Computed values

clean Rh(111), surface Rh atom (bonded to 9 Rh, and to S of the adsorbate; 0.1 Å above the adsorbate-free surface's top heavy atom) beside reacted thiophene (rearranged), at a coverage of 1.01/nm² / r²SCAN ΔSCF on r²SCAN+rVV10 geometries (remark: its lab check passed, but had no case like this; other products may be lower) / Rh 3d5/2 XPS peak position on a Fermi-referenced binding-energy scale calibrated with one measured line: 307.14 eV / Rh 3d5/2 CLS relative to the substrate component: -0.08 eV / Rh 3d5/2 CLS in the initial-state approximation, relative to the substrate peak: -0.27 eV / core-hole screening contribution to the Rh 3d5/2 BE shift relative to the substrate signal: 0.19 eV